First-principles data

Within r²SCAN, the (111) facet of HfNiIrAl (No. 216) (half a layer of Ni termination above Al) is found to have a work function of 4.5 eV.
The (010) facet of Ti5CN4 (No. 71) (Ti5CN4 termination above Ti5CN4) was studied in r²SCAN, where its work function equals 3.0 eV.